LDA gives the (101) surface plane of NbPd in P4/mmm, tetragonal (thickness t = 13.8 Å) a WF of 4.95 eV.